Simulation summary

compound, space group, theory, field gradient Vzz (C) [×10²¹ V/m²], field gradient's asymmetry (C)
Cs2CO3, "P21/c, no. 14", DFT (r2SCAN), 2.98, 0.05